Crystal	Symmetry	System	Functional	Strain energy per atom [meV/atom]	σ (uniaxial, tension positive) [GPa]
AlN6Sc5	#10	-2% axial strain in the [001] direction	MACE-MPA-0 (machine-learned potential)	5.714	-8.283